Computed values

180° DW on (10-10) in wurtzite-type CdSe, zigzag 180° wall with IDB* atomic structure, +3% biaxial strain ⊥ Ps by r2SCAN+rVV10 => mean bond length of Cd (inside a domain) 2.673 Å, mean bond length of Cd (at the wall) 2.676 Å, mean bond length of Cd (at the moving wall's transition state) 2.718 Å